PBEsol gives LuRh3C in Pm-3m a room-temperature resistivity of 29.6 uOhm cm.
Experiment gives TiAl3 (phase not stated) a resistivity of 16.5 μΩ cm (fused sample). r2SCAN gives TiAl3 in I4/mmm a room-temperature resistivity of 13.8 uOhm cm.
PBEsol gives LaGeBi in Cmcm a room-temperature resistivity of 16.1 uOhm cm.
PBEsol predicts that LiRe2Rh3 in P-6m2 has a room-temperature resistivity of 16.4 uOhm cm.
PBEsol predicts that YNiPO in P4/nmm has a room-temperature resistivity of 28.8 uOhm cm.
r2SCAN predicts that Li2CuH in R-3m has a room-temperature resistivity of 11.4 uOhm cm.
r2SCAN predicts that YCuZn in Imm2 has a room-temperature resistivity of 43.5 uOhm cm.
PBEsol predicts that Zr2Rh in I4/mcm has a room-temperature resistivity of 122.4 uOhm cm.
PBEsol gives La2ScBi3Te2 in I4/mmm a room-temperature resistivity of 16.0 uOhm cm.
r2SCAN predicts that CaTh3As4 in Pm-3m has a room-temperature resistivity of 19.4 uOhm cm.
r2SCAN predicts that NaRuAs in P4/nmm has a room-temperature resistivity of 22.4 uOhm cm.
PBEsol predicts that NiCuAl3 in P3m1 has a room-temperature resistivity of 4.8 uOhm cm.
PBEsol gives LaAu5 in F-43m a room-temperature resistivity of 46.4 uOhm cm.
r2SCAN predicts that Ac3GaBr3 in Pm-3m has a room-temperature resistivity of 42.6 uOhm cm.
r2SCAN gives ZrTa2Tc2Os in P3m1 a room-temperature resistivity of 4.5 uOhm cm.
r2SCAN gives SrZnSi in P-6m2 a room-temperature resistivity of 51.0 uOhm cm.